Simulation summary

[PBEsol] Ti3VO8 in Cmmm, neutral Ti vacancy (Vac_Ti) (site 1 of 2), 24-atom host supercell: net spin magnetic moment per cell = 1.146 Bohr magnetons, largest atomic spin magnetic moment = 0.213 Bohr magnetons
[rev-vdW-DF2] SnGeSe2 in Pmc2_1, two-dimensional crystal, 1L: cleaving energy = 0.51 J m-2
[HSE06] Si4Ge3Sn in Pm, neutral Si self-interstitial (Si_i), biaxial ε∥ = +0.75%, (100) plane in the ordered lattice's basis, cell size 32 atoms: computed highest occupied to lowest unoccupied eigenvalue gap = 0.000 eV
[LDA] HfSnS4 in P-3m1, Ti-for-Hf substitution (Ti_Hf), 1 in every 4 substituted: computed max. energy gap near EF = 0.603 eV, computed highest occupied to lowest unoccupied eigenvalue gap = 0.603 eV
[PBEsol+D3(BJ)] Ge3Si3N8 in C2: computed max. energy gap near EF = 2.729 eV, computed highest occupied to lowest unoccupied eigenvalue gap = 2.729 eV
[PBE] L12 Au3Ni (111), 9.2 Å thick film (remark: doubtful): D(E) averaged from about 0.2 eV below to about 0.2 eV above EF = 0.754 states/eV per atom
[HSE06@PBE] As2S3 in P-1, two-dimensional crystal, 1L: computed Eg^dir = 3.160 eV; vs observed: bulk As2S3 (phase not stated): smallest direct gap 2.9 eV (single crystal, 10 K, strong direct-transition edge, optical absorption)
[r2SCAN] AgCuNiSn in F-43m (remark: without LO-TO splitting): highest phonon wavenumber at q = 0 (without LO–TO splitting) = 184 cm-1
[LDA] WMoSe4 in C2/m, two-dimensional crystal, 1L: ionization potential (IP) = 5.43 eV
[PET-OMat-S+D3(BJ) (machine-learned potential)] In5GaAs6 in Cm: ΘD (elastic) = 240.6 K
[r2SCAN] WO3 in P4/nmm, under -0.8% of biaxial strain in the (001) plane: computed max. energy gap near EF = 0.957 eV, computed highest occupied to lowest unoccupied eigenvalue gap = 0.957 eV; vs observed: unstrained WO3 (P21/c): band gap 2.7 eV
[HSE06] SrMg2FeH8 (10-10) in P-3m1, 11.7 Å thick film (remark: doubtful): ionization potential (IP) = 5.47 eV
[PBE] SiGeO4 in Cmmm: heat of formation = -2.09 eV atom⁻¹
[PBEsol] GaN (10-10), 8.3 Å thick film: average distance from each atom to its closest neighbor = 1.874 Å, distance between the top and bottom atomic planes of the slab = 6.389 Å, smallest interatomic separation = 1.812 Å
[SCAN] Ba2LaTaO6 in C2/m, neutral La on the Ba site (La_Ba), 30-atom supercell, elemental reference states (remark: doubtful: it includes the strain energy of another functional's geometry): E_form = 0.68 eV
[r2SCAN] AuInTe2 in R3m, Sb-for-Te substitution (Sb_Te) (next to 3 Au and 1 In), 1 in every 14 substituted: lattice parameter along the a axis = 4.568 Å, c = 22.66 Å, average nearest-neighbor distance at the 4-coordinate dopant site = 2.639 Å, ΔV/V (per-atom volumes) = 0.285 %
[PBE] PdPBr in P212121: lattice parameter along the a axis = 5.767 Å, unit-cell parameter b = 6.722 Å, c = 6.750 Å, density = 5.516 g/cm^3, average distance from each atom to its closest neighbor = 2.327 Å, mean bond length at the P site for 4-fold coordination = 2.368 Å
[r²SCAN+rVV10] MnNiCl2Br2 in C2/m (remark: doubtful: it includes the strain energy of another functional's geometry): heat of formation = -1.26 eV atom⁻¹
[PBE] tetragonal SnP: D(E) averaged from about 0.2 eV below to about 0.2 eV above EF = 0.263 states/eV per atom, mean magnitude of the group velocity on the Fermi surface = 12.97 10⁵ m/s
[PBE] HfSnO4 in Cmmm: lattice parameter along the a axis = 6.858 Å, unit-cell parameter b = 6.910 Å, c = 3.228 Å, density = 7.843 g/cm^3, average distance from each atom to its closest neighbor = 2.096 Å, smallest interatomic separation = 2.093 Å
[PBE] EuCo2Al9 in P6/mmm: largest atomic spin magnetic moment = 6.594 Bohr magnetons
[PET-OMAD-S (machine-learned potential)] Sn4S6TeSe in Cm: volume per atom = 24.4 Å³/atom
[r2SCAN] W2MoSi6, (001) film, about 10 Å thick ({100} on the underlying tetragonal axes), with Ta for the outermost W: D(E) averaged from about 0.2 eV below to about 0.2 eV above EF = 0.422 states/eV per atom
[PBE] GeSc2Te4 in I-4m2: lattice parameter along the a axis = 5.924 Å, c = 11.73 Å